Calculated properties

crystal & space group & method & calculated difference between the direct and fundamental G0W0 band gaps without excitonic effects [eV] \\
\hline
orthorhombic CsZnScS$_3$ & No. 63 & G0W0 from r2SCAN & 0.06 \\